DFT results

Crystal & System & Theory & Remark & Removal energy (at the easiest site found, with any ligands taken from the surface) [eV] \\
\hline
Cu(111) + 1.5 I/nm² (adsorbed on the bare surface) & removal of one surface atom as CuI(g), A = 0.66 nm² per surface cell & RPBE//r2SCAN+rVV10 & not checked against measurements; an upper bound & 3.08 \\
F-exchanged Si(100)-(2×1):Cl (one Cl per dimer atom) with 6.8 Cl per nm² converted to F & removal of one surface atom as SiF4(g), A = 1.18 nm² per surface cell & RPBE//r2SCAN+rVV10 & not checked against measurements; an upper bound & 3.32 \\
hydroxyl-terminated bixbyite Y2O3(111) (3.1 bridging OH nm⁻²) with an additional 3.1 HF nm⁻² adsorbed & removal of one surface atom as YF3(g), A = 1.94 nm² per surface cell & HSE06//r2SCAN+rVV10 & not checked against measurements; a rebuilt layer, which a real surface needn't reach; an upper bound & 6.10 \\
rearranged variant of OH/a-Al2O3 after 5.4 F-for-OH substitutions per nm² & removal of one surface atom as AlF3(g), A = 1.11 nm² per surface cell & RPBE//r2SCAN+rVV10 & not checked against measurements; a rebuilt layer, which a real surface needn't reach; an upper bound; one patch of a glass that a learned potential made & 1.89 \\
Si0.5Ge0.5(100)(2×1) with one Cl per dimer atom & removal of one surface atom as SiCl(g), A = 1.23 nm² per surface cell & rev-vdW-DF2//r2SCAN+rVV10 & not checked against measurements; an upper bound; one random arrangement of the alloy & 4.82 \\
hydroxylated wurtzite ZnO(0001), with 5.6 bridging OH per nm², after replacing 3.7 OH per nm² by Br & removal of one surface atom as ZnBr2(g), 1.08 nm² cell & rev-vdW-DF2//r2SCAN+rVV10 & not checked against measurements; an upper bound; the polar slab has an unscreened field & 3.68 \\
hydroxylated low-cristobalite SiO2(101) with 4.9 non-geminal silanols per nm², after 3.7 HCl per nm² have adsorbed & removal of one surface atom as H2O(g), A = 1.63 nm² per surface cell & r2SCAN+rVV10 & not checked against measurements; an upper bound & 1.15 \\
I-adsorbed RuAl(110) (θ = 12.0 I/nm², initially adsorbate-free surface) & removal of one surface atom as AlI3(g), A = 1.00 nm² per surface cell & rev-vdW-DF2//r2SCAN+rVV10 & not checked against measurements; a rebuilt layer, which a real surface needn't reach; an upper bound; r2SCAN+rVV10's magnetism here may be an artefact & 0.90 \\
rearranged F-bearing amorphous HfO2 surface in which 2.5 O atoms per nm² have each been replaced by 2 F & removal of one surface atom as HfF4(g), A = 1.20 nm² per surface cell & RPBE//r2SCAN+rVV10 & not checked against measurements; a rebuilt layer, which a real surface needn't reach; an upper bound; one patch of a glass that a learned potential made; the slab may be too thin & 1.15 \\
initially bare Mo(100), after adsorbing 7.6 N per nm² & removal of one surface atom as Mo(g), 0.79 nm² cell & r2SCAN+rVV10 & not checked against measurements; an upper bound; r2SCAN+rVV10's magnetism here may be an artefact & 6.27 \\
Ir(111) + 15.7 F/nm² (adsorbed on the bare surface) & removal of one surface atom as IrF6(g), A = 0.76 nm² per surface cell & RPBE//r2SCAN+rVV10 & not checked against measurements; an upper bound & 2.54 \\
initially clean NiSi(010) (Pnma setting, b the shortest axis) after adsorption of 7.1 I/nm² & removal of one surface atom as NiI(g), A = 1.13 nm² per surface cell & r2SCAN+rVV10 & not checked against measurements; a rebuilt layer, which a real surface needn't reach; an upper bound; the starting surface has a lower form & 5.11 \\
Pt(111) + 1.2 H/nm² (adsorbed on the bare surface) & removal of one surface atom as PtH(g), A = 0.80 nm² per surface cell & RPBE//r2SCAN+rVV10 & not checked against measurements; an upper bound; r2SCAN+rVV10's magnetism here may be an artefact & 5.00 \\
F adsorbed on clean diamond C(100)-2×1 with unbuckled dimers, 2.0 atoms/nm² & removal of one surface atom as CF2(g), A = 1.01 nm² per surface cell & r2SCAN+rVV10 & not checked against measurements; an upper bound; its electronic state is in doubt; r2SCAN+rVV10's magnetism here may be an artefact & 8.18 \\
reconstructed, initially bare β-Ga2O3(010) surface with 10.2 HCl/nm² adsorbed & removal of one surface atom as GaCl3(g), A = 1.37 nm² per surface cell & rev-vdW-DF2//r2SCAN+rVV10 & not checked against measurements; a rebuilt layer, which a real surface needn't reach; an upper bound & 1.46 \\
surface obtained from bare rutile TiO2(110) by removing 7.8 O per nm² and incorporating 2 F for every O lost & removal of one surface atom as TiF4(g), A = 1.15 nm² per surface cell & RPBE//r2SCAN+rVV10 & not checked against measurements; a rebuilt layer, which a real surface needn't reach; an upper bound; sensitive to the slab's thickness & 1.27 \\
OH-terminated amorphous InGaZnO4 (restructured, HF uptake of 3.4 molecules nm⁻²) & removal of one surface atom as ZnF2(g), A = 1.16 nm² per surface cell & RPBE//r2SCAN+rVV10 & not checked against measurements; a rebuilt layer, which a real surface needn't reach; an upper bound; one patch of a glass that a learned potential made & 1.89 \\
initially bare Al(100), after adsorbing 6.3 O per nm² & removal of one surface atom as Al(g), 1.27 nm² cell & RPBE//r2SCAN+rVV10 & not checked against measurements; a rebuilt layer, which a real surface needn't reach; an upper bound & 3.64 \\
initially bare InP(110) surface at HF coverage of 4.1 nm⁻² & removal of one surface atom as InF3(g), A = 1.47 nm² per surface cell & HSE06//r2SCAN+rVV10 & not checked against measurements; a rebuilt layer, which a real surface needn't reach; an upper bound & 3.68 \\
monolayer MoS2 & removal of one surface atom as S(g), A = 1.40 nm² per surface cell & RPBE//r2SCAN+rVV10 & not checked against measurements; an upper bound & 5.17 \\
initially bare TiN(100), after replacing 5.6 N per nm² by O & removal of one surface atom as Ti(g), 0.71 nm² cell & rev-vdW-DF2//r2SCAN+rVV10 & not checked against measurements; an upper bound & 7.58 \\
HCl-dosed hydroxylated m-ZrO2(-111), 4.5 bridging OH/nm² before dosing and 6.0 HCl/nm² adsorbed & removal of one surface atom as ZrCl4(g), A = 1.33 nm² per surface cell & HSE06//r2SCAN+rVV10 & not checked against measurements; a rebuilt layer, which a real surface needn't reach; an upper bound & 4.01 \\
initially clean Ge(100)-p(2×2) with buckled dimers after adsorption of 3.1 F atoms per nm² & removal of one surface atom as GeF2(g), A = 1.28 nm² per surface cell & rev-vdW-DF2//r2SCAN+rVV10 & not checked against measurements; an upper bound & 2.19 \\
initially bare W(110), after adsorbing 3.5 H per nm² & removal of one surface atom as W(g), 0.85 nm² cell & rev-vdW-DF2//r2SCAN+rVV10 & not checked against measurements; an upper bound & 10.48 \\
initially bare MgO(100), after adsorbing 8.5 HF per nm² & removal of one surface atom as H2O(g), 1.41 nm² cell & r2SCAN+rVV10 & not checked against measurements; a rebuilt layer, which a real surface needn't reach; an upper bound & 1.01 \\
hydroxylated rutile SnO2(110), with 4.7 terminal OH and 4.7 bridging OH per nm², after adsorbing 4.7 HCl per nm² & removal of one surface atom as H2O(g), A = 1.29 nm² per surface cell & HSE06//r2SCAN+rVV10 & not checked against measurements; an upper bound; sensitive to the slab's thickness & 0.74 \\
β-Si3N4(0001) with 6.0 NH2 and 6.0 NH per nm², after replacing 6.0 NH2 per nm² by Cl & removal of one surface atom as SiCl4(g), 1.50 nm² cell & RPBE//r2SCAN+rVV10 & not checked against measurements; an upper bound & 5.52 \\
4H-SiC(0001), with one H on each top Si atom, after adsorbing 6.1 HF per nm² & removal of one surface atom as CF4(g), A = 0.98 nm² per surface cell & rev-vdW-DF2//r2SCAN+rVV10 & not checked against measurements; a rebuilt layer, which a real surface needn't reach; an upper bound; on the hexagonally stacked one of this polytype's two terraces & 9.38 \\
rearranged form of hydroxylated hexagonal La2O3(0001), with OH, after replacing 7.5 OH per nm² by Br & removal of one surface atom as LaBr3(g), 1.20 nm² cell & HSE06//r2SCAN+rVV10 & not checked against measurements; a rebuilt layer, which a real surface needn't reach; an upper bound & 5.11 \\